First-principles data

Crystal	Space group	Functional	Mean distance between the indium site and the 6 closest atoms [Å]
GeIn$_{2}$Te$_{4}$	No. 12	DFT (PBEsol)	3.007
InSbTe$_{3}$	No. 11	DFT (r2SCAN)	3.084
InScGe2O7	C2	DFT (r2SCAN)	2.195
InRb$_{2}$SbTe$_{4}$	No. 10	DFT (r2SCAN)	3.035
In6Sb3Te2Se	C2/m	DFT (r2SCAN)	3.044
indium orthoniobate	No. 14	DFT (r2SCAN)	2.172
In$_{2}$SSe$_{2}$	No. 12	DFT (r2SCAN)	2.743